With r2SCAN+rVV10, we obtain for the reaction O-H* + Cu(dmap)2 → O-Cu(dmap)* + Hdmap (Cu(dmap)2 = bis(1-dimethylamino-2-propoxo)copper) at a full inhibitor layer of (dimethylamino)trimethylsilane (bound by SiMe3(NMe2) + H* → SiC3H9* + C2H7N; 2.8 per nm²), less one molecule per cell, on amorphous SiO2 surface with an OH density of 4.1 nm⁻² (in-plane cell area 1.45 nm²) (remark: an unconfirmed saddle; one patch of a glass that a learned potential made; the slab has a lower form) a Bader net atomic charge of the reacting Cu at the saddle point of 1.12 e.